First-principles data

YHfN2 (R-3m); GGA-PBEsol; volume 12.6 Å³ per atom
BaGeP2 (I-42d, #122); HSE06+D3; calculated band gap 1.07 eV
TiGa2Al2 (Cmcm, #63); r²SCAN; formation energy -0.25 eV per atom
(010) La2Te3O12 surface (C2/c, #15); r²SCAN; ionization energy 7.31 eV